Simulation summary

Q: What does GFN1-xTB (tight binding) give for In3Ga2AlN6 (P3m1)?
A: The G_VRH is 35.85 GPa, the modulus of elasticity (Hill average) is 94.49 GPa, the elastic stiffness constant C11 is 136.0 GPa, the elastic stiffness constant C12 is 60.52 GPa, the elastic stiffness constant C13 is 56.00 GPa and the elastic stiffness constant C33 is 162.5 GPa.

Q: What does MACE-MPA-0 (machine-learned potential) give for Hf3 N5 V2 (Immm, orthorhombic)?
A: The G_VRH is 108.1 GPa, the modulus of elasticity (Hill average) is 279.6 GPa, the Poisson's ratio from the Hill-averaged bulk and shear moduli is 0.294, the v_L (polycrystal) is 5.833 km s⁻¹, the transverse elastic wave velocity in the polycrystal is 3.153 km s⁻¹ and the Θ_D (elastic) is 473.9 K.